## 4H-silicon carbide, carbon vacancy defect neighboring substitutional chlorine on the carbon site, 4H polytype, charge +2, spin 1/2, on the quasi-cubic site of C and the quasi-cubic site of C, about C1 symmetry, nucleus: Si with 2 C at 2.01 to 2.04 Å and 3 Si at 2.30 to 2.65 Å, 2.65 Å from the atom with the most spin
PBEsol on HSE06 geometries results
remark: the isotropic part lacks core polarization
²⁹Si isotropic hyperfine coupling constant: 31.9 MHz
²⁹Si anisotropic hyperfine parameter b (with A∥ = a + 2b): -7.55 MHz